{"compound": "3C-GaP", "system": "Si_Ga-v_Ga pair, charge q = 0, electron spin 1, symmetry ≈ Cs", "method": "PBEsol on HSE06 geometries", "remark": "such values missed their lab check; not corrected for spin contamination", "electron spin dipole-dipole part of the fine-structure parameter D [MHz]": -630, "magnitude of the transverse zero-field splitting from dipolar spin-spin coupling alone [MHz]": 153}
{"compound": "C", "space_group": "Fd-3m", "system": "Sn_C-v_C pair, Q = 0, S = 1, symmetry ≈ D3d", "method": "HSE06 hybrid DFT", "remark": "such values missed their lab check; not corrected for spin contamination", "electron spin dipole-dipole part of the fine-structure parameter D [MHz]": 1101, "magnitude of the transverse zero-field splitting from dipolar spin-spin coupling alone [MHz]": 0.00}
{"compound": "3C-SiC", "space_group": "F-43m", "system": "Mg_Si, spin-3/2 defect in the +1 charge state, nearly tetrahedral (T_d) symmetry, 3C host", "method": "PBEsol on HSE06 geometries", "remark": "such values missed their lab check; not corrected for spin contamination; values under 150 MHz may be the supercell's", "electron spin dipole-dipole part of the fine-structure parameter D [MHz]": 0.00, "magnitude of the transverse zero-field splitting from dipolar spin-spin coupling alone [MHz]": 0.00}
{"compound": "alpha-Al2O3", "space_group": "R-3c", "system": "C_O-Ca_Al pair, spin-1 center in the -1 charge state, symmetry close to C1", "method": "DD-PBE0 on HSE06 geometries", "remark": "such values missed their lab check; not corrected for spin contamination; values under 150 MHz may be the supercell's", "electron spin dipole-dipole part of the fine-structure parameter D [MHz]": 22462, "magnitude of the transverse zero-field splitting from dipolar spin-spin coupling alone [MHz]": 97}